rhombohedral LuZn3InO6 (R3m); rev-vdW-DF2; mean atomic volume: 13.3 Å³ per atom
orthorhombic Ti4TaV3Mn2 (Amm2), +3% uniaxial strain along [100]; HSE06; mean atomic volume: 14.7 Å³ per atom